Calculated properties

DFT (LDA) run on Ge₅Si₃ (Pmm2) finished: cell volume per atom = 20.9 Å3/atom
rev-vdW-DF2 run on GeO₂Sn (P4/nmm), under biaxial strain of +0.8% in the (001) plane finished: out-of-plane strain normal to (001) = -0.457 %
MACE-MPA-0 (machine-learned potential) run on Fe3Co2Ni (Cmmm), -0.75% biaxial strain in the (010) plane finished: total energy per atom referenced to zero strain = 1.612 meV atom⁻¹, half-trace of the in-plane stress tensor (compression negative) = -2.984 GPa
TPSS run on Hg₂STe (R3m), -0.75% axial strain in the [11-20] direction finished: density of states within about 0.2 eV of the Fermi energy = 0.058 states/eV per atom
DFT-PBEsol run on In₄Ni₃ (I4/mmm) finished: cell volume per atom = 16.3 Å3/atom
DFT-PBE run on Co₇Ge₆Hf₄ (Im-3m), under biaxial strain of -1.5% in the (110) plane finished: crystallographic density D_x = 11.00 g/cm³, nearest-neighbor distance averaged over all atoms = 2.481 Å, shortest Ge–neighbor distance in the first coordination shell = 2.394 Å, distance from germanium to the furthest atom in its first coordination sphere = 2.481 Å
SevenNet-0 (machine-learned potential) run on O₆TeW (P4/mmm) finished: lowest zone-centre optic mode frequency (negative when imaginary) = -108.0 cm-1
PBEsol+D3 run on C₆Ge₅Pb (P3m1) (remark: doubtful: it includes the strain energy of another functional's geometry) finished: E_f = 0.68 eV per atom